Within DFT (r2SCAN), AlPtSbO6 (P42nm) is found to have a bulk elastic modulus of 238 GPa.

Within r2SCAN+rVV10, mullite-type Ga4Bi2O9 is found to have a DFT (r2SCAN+rVV10) work of adhesion to the silver (111) surface of 1.03 J/m^2 and a r2SCAN+rVV10 wetting ratio with Ag(111) of 0.44.

the Xe(111)/hexagonal BN(0001) heterojunction was studied in r2SCAN+rVV10 with HSE06 band edges, where its valence band step from BN to Xe equals -1.32 eV and its conduction band step from BN to Xe equals 0.134 eV.

Within r2SCAN+rVV10 with HSE06 band edges, the ZnSe(110)/cubic ZnS(110) heterojunction is found to have a valence band step from ZnS to ZnSe of 0.701 eV and a conduction band step from ZnS to ZnSe of -0.361 eV.

Within HSE06+SOC, the In0.25Ga0.75N/Al0.9375Ga0.0625N heterojunction (substrate: GaN(0001)) is found to have a conduction band step from In0.25Ga0.75N to Al0.9375Ga0.0625N of 1.89 eV, a calculated band gap E_g of In0.25Ga0.75N of 2.30 eV and a calculated band gap E_g of Al0.9375Ga0.0625N of 4.93 eV.

Within DFT (r2SCAN), a Mg3Ir gate on amorphous HfO2 (remark: a learned potential made the glass) is found to have a work function of the separated electrode of 3.34 eV.

Within r2SCAN+rVV10 with HSE06 band edges, the CdCl2(0001)/MnF2(100) heterojunction is found to have a valence band step from MnF2 to CdCl2 of -1.50 eV and a conduction band step from MnF2 to CdCl2 of -1.45 eV.

Within HSE06+SOC, the In0.6875Al0.3125P/ZnSe heterojunction (substrate: Ge(110)) is found to have a valence band step from ZnSe to In0.6875Al0.3125P of 0.445 eV, a calculated band gap E_g of In0.6875Al0.3125P of 2.00 eV and a calculated band gap E_g of ZnSe of 2.32 eV.

Within DFT (r2SCAN), a (231)-oriented Hf3P surface (I-4) is found to have a surface formation energy of 2.1 J/m^2.

CaCrO4(100) covered by MgF2(100) was studied in r2SCAN+rVV10, where its work of separation W_sep equals 0.383 J/m^2, its shortest nearest-neighbor distance across the interface equals 2.04 angstrom and its interface dipole equals 0.413 eV.

ZrSiO4(110) covered by MgAg(100) was studied in r2SCAN+rVV10, where its shortest nearest-neighbor distance across the interface equals 1.99 angstrom and its interface dipole equals -0.505 eV.

a Ti5Si3(10-10)/MgSiN2(010) stack was studied in r2SCAN+rVV10 with HSE06 band edges (remark: this method failed a lab check: a barrier's change between two metals on one substrate), where its barrier height Φ_Bn equals 2.58 eV and its barrier height Φ_Bp equals 3.00 eV.

Within r2SCAN+rVV10 with HSE06 band edges, PtS2/WSSe bilayer is found to have a conduction band step from WSSe to PtS2 of -0.877 eV.

Si0.09375Ge0.90625/Si0.78125Ge0.21875 on Si0.75Ge0.25(001) was studied in HSE06+SOC, where its conduction band step from Si0.09375Ge0.90625 to Si0.78125Ge0.21875 equals -0.321 eV, its valence band step from Si0.78125Ge0.21875 to Si0.09375Ge0.90625 equals 0.710 eV, its calculated band gap E_g of Si0.09375Ge0.90625 equals 0.634 eV and its calculated band gap E_g of Si0.78125Ge0.21875 equals 1.02 eV.

Hf2Si(211) covered by Li(110) was studied in r2SCAN+rVV10, where its work of separation W_sep equals 1.88 J/m^2, its shortest nearest-neighbor distance across the interface equals 2.54 angstrom and its work function difference (Li minus Hf2Si) equals -1.00 eV.

Within r2SCAN+rVV10 with HSE06 band edges, the SrF2(110)/LaCuOSe(100) heterojunction, coincidence cell 2 is found to have a valence band step from LaCuOSe to SrF2 of -5.04 eV and a conduction band step from LaCuOSe to SrF2 of 1.41 eV.

WSSe/ZrSeS bilayer was studied in r2SCAN+rVV10 with HSE06 band edges, where its conduction band step from ZrSeS to WSSe equals 1.51 eV.

Within DFT (r2SCAN), Cr3ZnO4 (Cm) is found to have a mass density of 5.09 g/cm3, a decomposition energy ΔE_d (compound minus competing phases) of 527 meV/atom, a cohesive energy of 4.42 eV per atom and a D(E_F) of 0.21 per eV per atom.

Within r2SCAN+rVV10, SrSnO3(001) covered by YSi(001) (remark: this method failed a lab check: work of separation) is found to have a work of separation W_sep of 2.20 J/m^2.

Within r2SCAN+rVV10, I4/mcm Mo2B(001) on F-43m BeS(100) is found to have a shortest nearest-neighbor distance across the interface of 2.34 angstrom and an interface dipole of -1.10 eV.

the rhombohedral CuAlO2(01-12)/Zn2SnO4(010) [spinel (110)] heterojunction was studied in r2SCAN+rVV10 with HSE06 band edges, where its valence band step from Zn2SnO4 to CuAlO2 equals 1.18 eV and its conduction band step from Zn2SnO4 to CuAlO2 equals 1.86 eV.

Pd(001) bonded to YPO4(100) was studied in r2SCAN+rVV10 with HSE06 band edges, where its barrier height Φ_Bn equals 4.20 eV.

WSi2(001) covered by RuO2(110) was studied in r2SCAN+rVV10, where its work of separation W_sep equals 3.89 J/m^2, its shortest nearest-neighbor distance across the interface equals 1.73 angstrom and its work function difference (RuO2 minus WSi2) equals 0.919 eV.

the ThO2(110)/cubic ZnS(110) heterojunction was studied in r2SCAN+rVV10 with HSE06 band edges, where its valence band step from ZnS to ThO2 equals -1.88 eV and its conduction band step from ZnS to ThO2 equals 0.743 eV.